Within r2SCAN+rVV10, Si-Y-Al-O-N glass (cation ratio Si:Y:Al = 72:21:7, N/(N+O) = 0.5) (remark: a learned potential made the glass) is found to have a density of 3.42 g/cm^3.
amorphous Hf60Al16Zr16La8 oxide was studied in r2SCAN+rVV10 (remark: a learned potential made the glass; this method failed its lab check; its conductivities tend to be low), where its Allen–Feldman κ at 600 K equals 0.985 W/m·K.